Crystal  Method  Bulk-to-site segregation energy [eV]  ΔΦBn [eV]  Volume change on adding the dopant [Å^3]
substitutional antimony impurity at the amorphous-Ti0.50Si0.50-on-Si contact (sample 14, atomic plane 2, Si site 3, first shell of 2 Ti and 4 Si)  r²SCAN (VASP, relaxed, force limit: 0.01, spin orbit: False)  -0.987  -0.0353  11.3